First-principles data

LiPSe2 [Cc] was studied in PBE, where its average distance from P to its 3 nearest neighbors equals 2.327 Å. Within PBEsol, B$_\text{N}$ in tetragonal Hf$_2$Nb$_2$C$_2$PN [I4/mmm] (1 in 4) is found to have a density of electronic states g(E) within roughly 0.4 eV on either side of the Fermi level of 0.365 states/eV per atom.